Simulation summary

HSE06 run on TiRuNiZn [Pmmm, orthorhombic] finished: N(E) within ~0.2 eV of E_F = 0.199 states/eV per atom, mean magnitude of the group velocity on the Fermi surface = 4.032 10⁵ m/s
PBEsol+DMFT run on BaTiMnBi2O [Pmmm, orthorhombic] finished: long-time d-shell moment in the paramagnet (maximum over sites) = 3.789 Bohr magnetons, largest instantaneous d-shell moment m_inst = 3.903 Bohr magnetons
HSE06 run on SrZnSi3 [I4mm, tetragonal] finished: lowest zone-center optical phonon frequency (negative if imaginary) = 107.8 cm-1
r2SCAN run on La3NAs2 [Immm, orthorhombic] (remark: without LO-TO splitting) finished: highest optical phonon frequency at Γ = 276 cm-1
BLYP run on Rh4GaAlSn2 [Pmmm] finished: calculated energy band gap = 0.00 eV
SevenNet-0 (machine-learned potential) run on BaCrF6 [R-3] finished: lowest zone-center optical phonon frequency (negative if imaginary) = 68.96 cm-1
r2SCAN run on WTiAl10 [P312, trigonal] finished: V/N = 15.5 Å³/atom
DD-PBE0 run on LaFBrI [R3m, rhombohedral] finished: calculated smallest direct gap = 4.955 eV
evGW@r2SCAN run on Cu3AgCl4 [I-42m, tetragonal] finished: calculated smallest direct gap = 2.212 eV
EAM (force field) run on Ta2MoPd [P4/mmm, tetragonal] finished: elastic stiffness coefficient c44 = 93.82 GPa, ν_H = 0.363, v_L (polycrystal) = 4.678 km s⁻¹, transverse elastic wave velocity in the polycrystal = 2.167 km s⁻¹, Θ_D (elastic) = 281.9 K
r2SCAN run on ScHfSnN [P6_3mc, hexagonal] finished: ρ(300 K) = 19.4 uOhm cm
r2SCAN+D4 run on zinc blende ZnS, +2% [001] uniaxial strain, lateral dimensions fixed finished: static dielectric constant κ = 8.6 [experimental value: ZnS (sphalerite, F-43m): static permittivity = 8.32 (single crystal, clamped (constant strain))]